First-principles data

Q³ α-cristobalite SiO2(101) surface (4.9 SiOH nm⁻²), band of the O-H stretch of OH bonded to Si (2 modes per cell) at the reacting site after the step O-Hf(C5H5)2Cl* + H2O → O-Hf(C5H5)2(OH)* + HCl (earlier: HfCp2Cl2 binds at O-H and loses Cl as HCl), slab model with a cell area of 1.6 nm² / rev-vdW-DF2 (remark: the product may have lower forms) / average interatomic distance in the bonds that stretch 0.972 Å